detailed balance with unit sticking on rev-vdW-DF2 predicts that cyclo[CH2CH2CH2CH2CH2] adsorbed on Al/Ru-terminated RuAl(110) (remark: this method missed its lab check on binding energies) has a log10 of the rate constant for desorption in s⁻¹ at 200 °C of 8.8, a log10 of the rate constant for desorption in s⁻¹ at 300 °C of 10.1 and a log10 of the rate constant for desorption in s⁻¹ at 400 °C of 11.0.